With r2SCAN molecular dynamics, we obtain for one impact of a neutral 6.8 eV Xe atom on bare Pt(111) (incident at 30° from the normal, on a line that passes 1.34 Å from Pt at the top and 1.09 Å from Pt at the top, slab at 0 K, depths below the host's highest atom, negative above it) (remark: one trajectory, not a mean) a projectile's kinetic energy 1.3 fs into the simulation of 6.86 eV, a projectile's kinetic energy 24 fs into the simulation of 6.91 eV, a projectile's kinetic energy 44.4 fs into the simulation of 6.91 eV, a projectile's kinetic energy 64.9 fs into the simulation of 6.56 eV, a projectile's kinetic energy 87.4 fs into the simulation of 3.67 eV and a projectile's kinetic energy 93 fs into the simulation of 2.89 eV.
Calculations on one impact of a neutral 25 eV Ar atom on bare Si(100), with buckled dimers (p(2×2)) (incident along the normal, aimed at a point 0.1 Å from the highest Si atom, on a line that passes 0.10 Å from Si at the top and 1.82 Å from Si 1.4 Å below the top, slab at 0 K, depths below the host's highest atom, negative above it) with r2SCAN molecular dynamics (remark: one trajectory, not a mean) yield a projectile's kinetic energy 1.2 fs into the simulation of 24.99 eV, a projectile's kinetic energy 7.1 fs into the simulation of 24.82 eV, a projectile's kinetic energy 13.1 fs into the simulation of 23.92 eV, a projectile's kinetic energy 19.2 fs into the simulation of 21.15 eV, a projectile's kinetic energy 26.4 fs into the simulation of 8.02 eV and a projectile's kinetic energy 28 fs into the simulation of 5.11 eV.
Calculations on one impact of a neutral 14 eV Ar atom on graphite(0001) surface (incident angle 60° (0° = normal), undeflected path 1.62 Å from one C and 0.99 Å from a second, both in the top layer, sample at 0 K, depths referenced to the topmost host atom, negative outward) with r2SCAN molecular dynamics (remark: one trajectory, not a mean) yield a projectile's kinetic energy 51.2 fs into the simulation of 9.76 eV, a projectile's kinetic energy 70.5 fs into the simulation of 9.38 eV, a projectile's kinetic energy 89.8 fs into the simulation of 9.43 eV, a projectile's kinetic energy 109 fs into the simulation of 9.48 eV and a projectile's kinetic energy 128.2 fs into the simulation of 9.48 eV.
With r2SCAN molecular dynamics, we obtain for one impact of a neutral 8 eV He atom on bare W(100) surface (normal impact, in-plane distance from the aim point 0.81 Å for outermost-layer W and 1.67 Å for W at depth 1.5 Å, sample at 0 K, depths referenced to the topmost host atom, negative outward) (remark: one trajectory, not a mean) a projectile's kinetic energy 19.3 fs into the simulation of 6.07 eV, a projectile's kinetic energy 23.1 fs into the simulation of 6.21 eV, a projectile's kinetic energy 30.5 fs into the simulation of 6.81 eV, a projectile's kinetic energy 37.5 fs into the simulation of 7.45 eV, a projectile's kinetic energy 44.3 fs into the simulation of 7.62 eV and a projectile's kinetic energy 51.1 fs into the simulation of 7.66 eV.
Calculations on one impact of a neutral 5 eV F atom on fluorinated monoclinic HfO2(-111), with 18.3 F per nm² (incident along the normal, on a line that passes 1.14 Å from F 1.0 Å above the top and 1.30 Å from Hf 0.5 Å below the top, slab at 0 K, depths below the host's highest atom, negative above it) with r2SCAN molecular dynamics (remark: the total energy wasn't well conserved; one trajectory, not a mean) yield a projectile's kinetic energy 58.3 fs into the simulation of 0.34 eV, a projectile's kinetic energy 100.3 fs into the simulation of 0.10 eV, a projectile's kinetic energy 139.3 fs into the simulation of 0.16 eV, a projectile's kinetic energy 169.3 fs into the simulation of 0.16 eV and a projectile's kinetic energy 211.3 fs into the simulation of 0.04 eV.
Calculations on one impact of a neutral 15 eV Ar atom on monolayer MoS₂ (incident along the normal, aimed at a point 0.1 Å from the highest atom, which is S, on a line that passes 0.10 Å from S at the top and 1.73 Å from Mo 1.6 Å below the top, slab at 0 K, depths below the host's highest atom, negative above it) with r2SCAN molecular dynamics (remark: one trajectory, not a mean) yield a projectile's kinetic energy 1.3 fs into the simulation of 15.01 eV, a projectile's kinetic energy 8.9 fs into the simulation of 14.91 eV, a projectile's kinetic energy 16.7 fs into the simulation of 13.88 eV, a projectile's kinetic energy 25.1 fs into the simulation of 8.78 eV, a projectile's kinetic energy 29.4 fs into the simulation of 4.99 eV and a projectile's kinetic energy 56.8 fs into the simulation of 0.18 eV.
With r2SCAN molecular dynamics, we obtain for one impact of a neutral 5 eV H atom on bare Cu(111) (incident along the normal, aimed at a point 0.1 Å from the highest Cu atom, on a line that passes 0.10 Å from Cu at the top and 1.36 Å from Cu 2.1 Å below the top, slab at 0 K, depths below the host's highest atom, negative above it) (remark: the total energy wasn't well conserved; one trajectory, not a mean; leaves out the loss to the electrons, which may be larger) a projectile's kinetic energy 0.3 fs into the simulation of 5.05 eV, a projectile's kinetic energy 2.2 fs into the simulation of 6.03 eV, a projectile's kinetic energy 4 fs into the simulation of 7.04 eV, a projectile's kinetic energy 6.2 fs into the simulation of 0.23 eV, a projectile's kinetic energy 6.5 fs into the simulation of 0.22 eV and a projectile's kinetic energy 8.5 fs into the simulation of 6.72 eV.
With r2SCAN molecular dynamics, we obtain for one impact of a neutral 35 eV Ar atom on rearranged form of amorphous SiO2 with F (incident along the normal, aimed at a point 0.1 Å from the middle of the widest gap between the top atoms, on a line that passes 1.84 Å from F 0.5 Å below the top and 1.56 Å from O 1.2 Å below the top, slab at 0 K, depths below the host's highest atom, negative above it) (remark: the total energy wasn't well conserved; one trajectory, not a mean; a learned potential made the glass) a projectile's kinetic energy 1 fs into the simulation of 35.02 eV, a projectile's kinetic energy 6 fs into the simulation of 34.92 eV, a projectile's kinetic energy 11 fs into the simulation of 34.16 eV, a projectile's kinetic energy 16.1 fs into the simulation of 31.40 eV, a projectile's kinetic energy 21.6 fs into the simulation of 27.39 eV and a projectile's kinetic energy 27.3 fs into the simulation of 26.48 eV.
With r2SCAN molecular dynamics, we obtain for one impact of a neutral 25 eV Ar atom on Mo(110), with half a layer of O in threefold hollows (2×1) (incident along the normal, aimed at a point 0.1 Å from the highest Mo atom, on a line that passes 1.77 Å from O 1.1 Å above the top and 1.78 Å from O 1.1 Å above the top, slab at 0 K, depths below the host's highest atom, negative above it) (remark: one trajectory, not a mean) a projectile's kinetic energy 1.2 fs into the simulation of 25.03 eV, a projectile's kinetic energy 7.1 fs into the simulation of 24.92 eV, a projectile's kinetic energy 13 fs into the simulation of 24.29 eV, a projectile's kinetic energy 19.1 fs into the simulation of 21.53 eV, a projectile's kinetic energy 27.8 fs into the simulation of 5.10 eV and a projectile's kinetic energy 29.3 fs into the simulation of 2.65 eV.